Simulation summary

When a neutral boron interstitial (B(i)) in Ti5Mo3 (space group Pmm2) (32-atom cell, Mo-rich) is calculated with vdW-DF3-opt1 (remark: doubtful: it includes the strain energy of another functional's geometry), the defect formation energy is -0.3 eV.
We ran r2SCAN+D3(BJ) on a neutral vanadium-on-molybdenum antisite defect (next to 6 S) in Mo3VS6Se2 (space group Cm) (24-atom cell, from the pure elements) and found that its defect formation energy is -0.1 eV.